{"compound": "α-CoV2O6", "space_group": "C2/m", "method": "r²SCAN+U", "phonon mean free path at 50% cumulative lattice thermal conductivity at 300 K (BTE, r2SCAN+U) [nm]": 7.1, "4-phonon to total scattering rate ratio τ_4ph⁻¹/τ_tot⁻¹ for heat-carrying modes (phonon BTE, r2SCAN+U, 300 K) [%]": 8.0}